| crystal | space group | theory | formation energy [eV per atom] |
|---|---|---|---|
| Ti2Pt2GeSi | R3m | r²SCAN | -1.03 |